PBEsol+SOC run on antiperovskite La3InO (Pm-3m) finished: theoretical band gap = 0.0 eV [experiment: band gap = 0 eV (perovskite, a metal, no gap)]
mBEEF run on tetragonal intermetallic V3Pd2Pt (P4/mmm), +1.6% uniaxial strain along [110] finished: theoretical band gap = 0.0 eV
GGA-PBEsol run on orthorhombic La4Sc4Ge4CN (Cmmm), +1.6% uniaxial strain along [100] finished: theoretical band gap = 0.0 eV
SG4 run on triclinic Li2ZnBr2I2 (P1), -1% uniaxial strain along [010] finished: theoretical band gap = 3.5 eV
HSE run on MnPdS2 (R-3m) finished: theoretical band gap = 0.0 eV
HSE run on monoclinic intermetallic Ru4Fe2NiAl7 (C2/m) finished: theoretical band gap = 0.0 eV
HSE run on orthorhombic magnesium cadmium sulfide (MgCdS2) (Amm2) finished: theoretical band gap = 2.9 eV
HSE run on cubic intermetallic TaNi3 (Pm-3m) finished: theoretical band gap = 0.0 eV